First-principles data

Q: What does PBE give for ZrMoSe₈ (P422)?
A: The energy of formation is -0.54 eV/atom.

Q: What does PBE give for ordered Mg₀.₅Hg₀.₅Se (P3m1)?
A: The energy of formation is -0.71 eV/atom.

Task: estimate the PBEsol result for Cu2InAlS4 (I-4).
Answer: energy of formation -0.68 eV/atom

Task: estimate the LDA result for Zn₂HgS₂Se (P3m1).
Answer: energy of formation -0.59 eV/atom